DFT results

crystal, space group, case, functional, remark, result
SnSi7C4Ge4, P3m1, (0001) plane strained biaxially by -0.8%, PET-OMat-S (machine-learned potential), -, "strain energy 1.091 meV/atom; average in-plane normal stress (+ tensile, − compressive) -1.333 GPa"
Na2Te, Fm-3m, +1.6% uniaxial strain along [111], GGA-PBE, -, strain energy 0.751 meV/atom; uniaxial tensile stress (negative in compression) 0.456 GPa
WTaC2, P4/mmm, "(001) in-plane biaxial strain of +2.4%, no out-of-plane cell relaxation", r2SCAN meta-GGA, doubtful, strain energy 33.06 meV/atom
Sn3Ge2SiN8, Pm, (001) plane strained biaxially by +2%, PET-OMat-S (machine-learned potential), -, "strain energy 7.954 meV/atom; average in-plane normal stress (+ tensile, − compressive) 4.330 GPa"
Cu3Co, Pmmm, (001) plane strained biaxially by +3%, GGA-PBEsol, doubtful, strain energy 19.41 meV/atom
CdMgSSe, P3m1, "(10-10) in-plane biaxial strain of -2.4%, no out-of-plane cell relaxation", GGA-PBE, -, "strain energy 10.77 meV/atom; average in-plane normal stress (+ tensile, − compressive) -2.851 GPa"
Tl2Sc3La3C2, P-4m2, (001) plane strained biaxially by +3%, GGA-PBEsol, -, "strain energy 16.20 meV/atom; average in-plane normal stress (+ tensile, − compressive) 3.680 GPa"
In3PSb2, I-4m2, (001) plane strained biaxially by +1.5%, GGA-PBE, -, "strain energy 2.766 meV/atom; average in-plane normal stress (+ tensile, − compressive) 0.874 GPa"
marcasite FeS2, Pnnm, -2% biaxial strain in the (001) plane, GGA-PBE, -, "strain energy 12.56 meV/atom; average in-plane normal stress (+ tensile, − compressive) -7.504 GPa"
SnGeSi2O8, Pmmm, sheared by +0.75% between the [100] and [001] axes, rigid-ion Morse (force field), -, strain energy 0.161 meV/atom; shear stress τ 0.725 GPa
Sn2CSi, P3m1, uniaxial [0001] strain of +2.4%, PET-OMat-S (machine-learned potential), -, strain energy 4.597 meV/atom; uniaxial tensile stress (negative in compression) 2.730 GPa
Ba2ZnN2, I4/mmm, -2% biaxial strain in the (100) plane, GGA-PBEsol, -, "strain energy 7.070 meV/atom; average in-plane normal stress (+ tensile, − compressive) -2.537 GPa"
ordered Sn0.5Ge0.5, R-3m, (11-20) plane strained biaxially by -4.5%, GFN1-xTB (tight binding), -, "strain energy 20.07 meV/atom; average in-plane normal stress (+ tensile, − compressive) -2.242 GPa"
AlInO3, R32, (0001) plane strained biaxially by -0.5%, MACE-MPA-0 (machine-learned potential), -, "strain energy 0.679 meV/atom; average in-plane normal stress (+ tensile, − compressive) -2.022 GPa"
Sn3Ge2Si, Cm, "-3.6% uniaxial strain along [100], other dimensions held", PET-MAD-S 1.6 (machine-learned potential), -, strain energy 11.41 meV/atom; uniaxial tensile stress (negative in compression) -3.711 GPa
Ga3In3As5Sb, Cm, uniaxial [010] strain of +2.25%, DFT-LDA, -, strain energy 3.465 meV/atom; uniaxial tensile stress (negative in compression) 1.875 GPa